DFT results

At the PET-OMat-S+D3(BJ) (machine-learned potential) level, CsRb<sub>2</sub>CdF<sub>5</sub> [Immm] (-1.5% biaxial strain parallel to (100)) shows an E<sub>strain</sub> of 2.164 meV/atom and an average in-plane normal stress (+ tensile, − compressive) of -1.118 GPa.
According to MACE-MPA-0 (machine-learned potential), OsRhPtNi [Pmmm] (+3.6% biaxial strain parallel to (010)) has an E<sub>strain</sub> of 36.96 meV/atom and an average in-plane normal stress (+ tensile, − compressive) of 10.75 GPa.